Simulation summary

Formula, Case, Theory, Result
otherwise H-covered 4H-SiC(0001) with bilayer steps, "reaction NH3(g) → NH2* + H* (dissociative adsorption; NH2 goes to the Si atom and H to the C atom) at an atom of a step's edge and a top atom bonded to it (bare C and bare Si), 2.62 nm² cell", r2SCAN+rVV10, "R(N-Si) in the transition-state geometry, new bond 1.84 Å; R(H-C) in the transition-state geometry, new bond 1.59 Å; TS bond length of the N–H bond that is cleaved 1.28 Å; lower bound on the imaginary vibrational wavenumber of the transition state 1454 cm-1"
otherwise hydrogen-terminated Si(001) 2x1 surface, "reaction NH3(g) → NH2* + H* (dissociative adsorption) at neighbouring atoms of two dimers in one row (bare Si and bare Si), surface cell area 2.36 nm²", r2SCAN+rVV10, "R(N-Si) in the transition-state geometry, new bond 1.84 Å; R(H-Si) in the transition-state geometry, new bond 1.85 Å; TS bond length of the N–H bond that is cleaved 1.39 Å; lower bound on the imaginary vibrational wavenumber of the transition state 1274 cm-1"